Calculated properties

Within HSE06 hybrid DFT, the (V_{O} + Hᵢ) complex in A-type lanthanum oxide (charge -3, spin 1, on the O site with 4 La at a mean 2.39 Å, about C3v symmetry, nucleus: La with 1 H at 2.29 Å and 6 O at 2.39 to 3.01 Å, with the most spin, mean of 3 alike) (remark: hardly checked against measurements for such a metal; not fully relaxed; the orbital term is left out, and may be large; the isotropic part lacks core polarization) is found to have an A_iso(¹³⁹La) of 59.3 MHz and a ¹³⁹La dipolar hyperfine term A_dip (A∥ = A_iso + 2A_dip) of -5.48 MHz.
the gas-phase formation of Ru(NH₂)₃Cl and HCl from Ru(NH₂)₂Cl₂ and NH₃ by protonolysis was studied in ωB97X-D3(BJ), where its distance between the newly bonded Ru and N atoms in the first product equals 1.85 Å, its Mayer bond order (MBO) of the newly formed Ru–N bond in the first product equals 1.09, its Ru Hirshfeld charge (first product) equals 0.61 e, its length of the newly formed H–Cl bond in the second product equals 1.28 Å and its Mayer bond index for the H-Cl bond formed in the second product equals 0.99.
As on Al's site at the Al core of the 30° Shockley partial in cubic aluminum arsenide (AlAs) [#216] (Burgers vector 1/6⟨112⟩, line along ⟨110⟩, glide plane (111), core structure: glide set, with its core atoms paired along the line, one defect per 16.1 Å of line) was studied in r2SCAN meta-GGA (remark: this method missed its lab check in Si; includes the potential of a charged line, which depends on the cell), where its segregation energy to the dislocation with E_F at VBM + 0.69 eV, sign chosen so that positive means attraction equals 1.92 eV and its segregation energy to the dislocation with E_F at VBM + 1.4 eV, sign chosen so that positive means attraction equals 1.29 eV.
A Cl_{C} center in 4H-silicon carbide (4H polytype, charge +1, Cs symmetry, atom: the defect's Cl, with 4 Si as neighbours) was studied in HSE06 at r²SCAN's lattice (remark: the ground state's spin is unsure), where its largest wavenumber from the one-atom partial Hessian (rest of the 96-site supercell frozen, one k-point) equals 294 1/cm.
Within r²SCAN+rVV10, the reaction Mg-O + NH3 → Mg-NH2 + H-O of one molecule with one Mg-O bond in MgSiO₃ (amorphous) (one representative 2.09 Å Mg–O bond, attacked Mg bonded to 5 O, leaving O bonded to 1 Si and 3 Mg at 91°, 95° and 104° to the bond, before the molecule arrives) (remark: a learned potential made the glass) is found to have an attacked-Mg Bader charge of 1.69 e and a Bader charge of the leaving oxygen of -1.65 e.
An O atom (bonded to 4 In; 2.81 Å from the defect) at interstitial H (charge -1; as a hydroxyl; nearest metals Zn at 2.4 Å, In at 2.6 Å, In at 2.7 Å, Zn at 2.8 Å and In at 2.9 Å) in In-Zn-O in the amorphous phase (In:Zn at. ratio 2:1) was studied in r2SCAN meta-GGA (remark: such values missed their lab check; a learned potential made the glass; it may ionize in a larger cell; metals trap two of the electrons, and in HSE06 such forms are almost never as stable as charge +1; includes a lasting rearrangement of the glass), where its electric quadrupole coupling constant C_Q of the O-17 nucleus equals -0.87 MHz and its EFG asymmetry parameter η equals 0.23.
the gas-phase dissociative electron attachment e⁻ + NiH(iPr-amd) → NiH⁻ + iPr-amd (iPr-amd: N,N'-diisopropylacetamidinato) was studied in r²SCAN-D4//ωB97X-D3(BJ) (remark: not checked against measurements; a ground state's spin is unsure), where its thermochemical onset at 0 K equals 2.62 eV.
Within harmonic transition-state theory on r²SCAN+rVV10//rev-vdW-DF2, adsorbed SiH₃N(CH₃)₂ splitting into adsorbed N(CH₃)₂ and adsorbed SiH₃ on the Si-terminated (101̄2) facet of TaSi₂, precovered with 7.9 CH₃O nm⁻² (supercell area of 1.53 nm²) (remark: the same calculation in rev-vdW-DF2 missed its lab check on clean surfaces' barriers; the surface itself rearranges; the layer rearranges into a lower form than its reference; an adsorbed state may be short-lived; it may split as it lands; the layer has a lower arrangement that the search missed; counts from the reactant's rearranged layer; the top may be too high, as its layer is in a higher form than the reactant's; the search may have missed a lower arrangement of the layer; may include a further rebuilding of the surface; only an estimate, as no saddle converged; may be too fast, as any rise to the separated fragments isn't counted) is found to have a log10 of the forward rate coefficient in s⁻¹ at 200 °C of -1.9, a log10 of the forward rate coefficient in s⁻¹ at 300 °C of 0.0 and a log10 of the forward rate coefficient in s⁻¹ at 400 °C of 1.4.
Within DFT-LDA, PtSSe(S-Pt-Se)/SnS₂ on sliding AbC AbC → AbC BcA, PtSSe on top and its atoms listed from the bottom (stacking written from the bottom layer up, anion sites capitalized, lattice mismatch fully accommodated by strain) (remark: not checked against measurements) is found to have a cell parameter a of 3.607 Å, a change in the electrostatic potential step (top vacuum minus bottom vacuum) of 150.2 mV, an out-of-plane 2D switchable polarisation (magnitude of ΔP_z/2) of 0.665 pC/m, an E_b for sliding from AbC AbC stacking of 41.54 meV per unit cell, a sliding barrier normalized by interface area, out of AbC AbC stacking of 3.686 meV/Å^2 and an interlayer sliding barrier out of the AbC BcA stacking of 21.49 meV per unit cell.
Within ωB97M-V/SMD//B3LYP-D4, TS1 of aqueous Si-N bond scission by acid hydrolysis with H₃O⁺ in the SiN cluster model SiF₃-N(SiH₃)₂ (4 further explicit waters, etchant at 1 mol/L, associative path; at this point: Si-O forms) is found to have a WBI of the Si–N bond to the leaving group of 0.80, an intrinsic atomic orbital partial charge on the central silicon atom of 2.01 e, an IAO partial charge of the leaving nitrogen atom of -1.35 e and a WBI of the forming Si–O bond of 0.22.
Within r2SCAN meta-GGA, a Zn atom (neighbours O at 1.92, 1.95 and 1.99 Å; H at 1.62 Å; nearest metal Zn at 2.92 Å; 1.62 Å from the defect) at an O vacancy holding two H (charge 0; as two H on metals; the missing O was bonded to 3 In and 1 Zn; nearest metals Zn at 1.9 Å, In at 2.1 Å, In at 2.2 Å, In at 2.8 Å and In at 3.0 Å) in In-Zn-O in the amorphous phase (In:Zn at. ratio 1:1) (remark: not checked against measurements; a learned potential made the glass; with the core hole its sign may differ) is found to have an initial-state chemical shift of the Zn 1s binding energy from its mean in the defect-free film of 0.72 eV and a change in the atom's initial-state Zn 1s binding energy on introducing the defect of 0.51 eV.
Within HSE06-D3(BJ)//r²SCAN+rVV10, the etch step (*C)3CH + CH3(g) → (*C)3C• + CH4(g) (CH3• taking H) on fully H-terminated diamond(111) (1 ML, one H per top-layer C) (cell area 0.88 nm²) (remark: its k-points omit Γ, so the gap may be too wide) is found to have a calculated electronic gap of the starting thin slab model, counting surface states of 3.75 eV, a slab HOMO energy vs. vacuum before the reaction step of -4.41 eV, an E_LUMO − E_vac of the slab before reaction of -0.66 eV, a calculated E_g of the thin slab at the TS, surface states included of 2.55 eV, a calculated E_g (thin slab with surface states, after the step, any gaseous product desorbed) of 3.02 eV and an E_HOMO of the reacted slab (E_vac = 0, any gas product removed) of -4.52 eV.
Within optB88-vdW//rev-vdW-DF2, the Cl-loss step SiCl₂I* → SiClI* + Cl* on the ScSi(010) slab (Sc/Si-terminated, bulk cell edges c < a < b) (remark: not checked against measurements) is found to have a reaction energy with each species adsorbed separately of -0.89 eV.
gaseous PH2F (name: fluorophosphine) was studied in binary-encounter-Bethe (BEB) theory on G0W0 levels//ωB97X-D3(BJ) (remark: not checked against measurements), where its electron kinetic energy at the ionisation cross-section peak (E_peak) equals 81 eV.
An As atom (bonded to 1 F at 1.89 Å, 1 Ga at 2.41 Å and 1 In at 2.65 Å; bonded to the added F; 0.7 Å into the In0.5Ga0.5As from the interface) at an As dangling bond (backed by two Ga and one In) with added F (charge 0; 0.9 Å into the In0.5Ga0.5As from the interface) in a stack of Al₂O₃/In₀.₅Ga₀.₅As(110) was studied in HSE06 ΔSCF (remark: atoms' shifts narrowly missed their lab check; one small model of the interface; the alloy is an ordered stand-in), where its As 3d BE shift vs. the same atom without the defect equals 0.79 eV.
An O atom (neighbours Ga at 1.90 Å (which has 4 O), Ga at 1.94 Å (4 O), Ga at 2.03 Å (6 O), In at 2.38 Å (6 O); 3.9 Å from the defect) at an O vacancy (charge +2; the missing O was bonded to 3 Ga; nearest metals Ga at 2.2 Å, Ga at 2.2 Å, Ga at 2.8 Å, Ga at 2.9 Å and Ga at 3.5 Å) in amorphous In-Ga oxide (In:Ga = 1:1) (1 eV broadening, energy scale calibrated to ZnO's measured peak) was studied in LAK with a full core hole on r²SCAN geometries (remark: such values missed their lab check; a learned potential made the glass), where its oxygen K-edge XAS onset (0.25 Mb cross-section threshold) equals 532.95 eV, its O K-edge absorption centroid position in the 528–548 eV window equals 538.48 eV, its E_peak (O K-edge XAS, peak 1 of 2) equals 535.1 eV and its O K-edge XAS peak position (peak 2 of 2) equals 539.2 eV.
Al(CH₃)₃ adsorbed on the mixed aluminum/cobalt-terminated (110) face of CoAl already covered with 6.6 CO species per square nanometer (supercell area of 0.91 nm²) was studied in r²SCAN+rVV10//rev-vdW-DF2 (remark: the same calculation in rev-vdW-DF2 missed its lab check on clean surfaces; an adsorbed state may be short-lived; it may split as it lands; the slab's lower magnetic state isn't used; it binds differently on the clean surface), where its change in adsorption energy relative to the clean surface (positive = weaker binding) equals 0.87 eV.
Within GGA-PBEsol, the band of the bend of OH bonded to Si (3 modes per cell) at the reacting site after the step O-H* + Hf(NMe2)4 → O-Hf(NMe2)3* + HNMe2 on (0001) face of beta-Si₃N₄ carrying 6.0 OH sites and 6.0 NH sites per nm² (1.5 nm² surface cell) (remark: not checked against measurements; the product may have lower forms; rough, from few k-points) is found to have an infrared intensity per cell, sum of the two in-plane polarizations of 240 km/mol.
An Al atom (bonded to 3 Cl, and to O of the surface) of intact adsorbed AlCl3 on α-cristobalite SiO₂(101) containing 4.9 Si–H bonds per nm² (at a coverage of 0.61/nm²) was studied in r²SCAN ΔSCF on r²SCAN+rVV10 geometries (remark: its lab check passed, but had no case like this; its calibration, in a metal, may not carry over), where its Al 2p3/2 BE (vs. E_vac of the adsorbate-free surface, one-point calibration to experiment) equals 80.68 eV.
Within PBEsol on HSE06 geometries, an In_{Zr} center in monoclinic zirconia [#14] (charge +1, spin 1, about C1 symmetry, nucleus: O with 2 Zr at 2.17 to 2.32 Å and 1 In at 2.21 Å, with the most spin) (remark: a lower, rearranged state exists) is found to have a ¹⁷O isotropic hyperfine coupling constant of -10.4 MHz, a uniaxial hyperfine constant b of the oxygen-17 nucleus (A∥ = a + 2b) of -35.8 MHz, a ¹⁷O quadrupolar coupling constant C_Q of -6.91 MHz and an integrated spin magnetization in the atom's Voronoi volume of 0.549 electrons.
water-induced Si–Si bond scission in the Si(OH)₃-Si(SiH₃)₃ cluster model of silicon in aqueous solution (3 additional explicit water molecules, pure water, associative mechanism) was studied in r²SCAN-D4/SMD//B3LYP-D4 (remark: this method missed its lab check; the change with temperature is unreliable), where its log10 of the pseudo-first-order Eyring rate constant per bond in s⁻¹ at 80 °C in pure water equals 2.7 and its log10 of the pseudo-first-order Eyring rate constant per bond in s⁻¹ at 160 °C in pure water equals 3.1.
initially bare Si(100), with buckled dimers (p(2×2)), after adsorbing 0.8 S per nm² (1.18 nm² cell) was studied in r²SCAN+rVV10 (remark: this method missed its lab check on level shifts), where its valence band edge of the top half of the slab, referenced to the vacuum level equals -5.40 eV and its lowest unoccupied state in the upper half of the slab, referenced to the vacuum level equals -4.87 eV.
an isolated In adatom at the A-type step (square microfacet) of Zn(0001) was studied in transition-state theory on PBEsol with r²SCAN+rVV10's prefactor (remark: the same calculation in r2SCAN+rVV10 missed its lab check on barriers; only a scale, as the barrier is under 3 kT), where its hop-over (roll-over) step-descent rate per path at 400 °C equals 5.5e+10 s⁻¹.
Within HSE06 (partly with r²SCAN force constants) + T-matrix, Cl on As's site in cubic BAs [F-43m] (charge +2) (remark: not checked against measurements; from a small supercell, whose images affect the defect strongly; rough, as an atom is too loosely held to be harmonic) is found to have a lowest phonon scattering resonance frequency (sharp or broad) from phase-shift analysis of 2.2 THz.